Calculated properties

Crystal; Space group; Method; Remark; Electron effective mass [electron masses]
NaScCuAgCl6; R3, No. 146; r²SCAN+rVV10; doubtful; 3.03
Ag2HgCl2Br2; C2, No. 5; DFT (PBEsol); -; 0.29
HgZn2SSe2; Cm, No. 8; r²SCAN+D3(BJ)-ATM; -; 0.10
SrAlAuS3; Cmcm, No. 63; DFT (r2SCAN); doubtful; 0.48
Cd3ZnTe4; R3m, No. 160; DFT (LDA); -; 0.05
Tl2SnMg2Te4; C2/m, No. 12; DFT (PBEsol); -; 0.16
MgHgZn2Se4; I-42m, No. 121; DFT (r2SCAN); -; 0.13
Nb2Fe3Sn2; R3m, No. 160; DFT (LDA); -; 0.34
BaPbSe2; R-3m, No. 166; DFT (LDA); -; 0.22
Li2CuRh3S6; R-3, No. 148; rMS-RPBEl; -; 0.38
LiCdPTe4; I-4; optB88-vdW; -; 0.78
KHSe; R3m, No. 160; DFT (PBEsol); -; 0.31
Rb4SnPbAs4; I222, No. 23; DFT (PBEsol); -; 0.16
ZnAgRhH6; F-43m, No. 216; LMBJ; -; 0.65
Cu2Au2SnPbO4; C2, No. 5; DFT (PBEsol); -; 0.44
YRhH6; R-3m, No. 166; DFT (r2SCAN); -; 0.54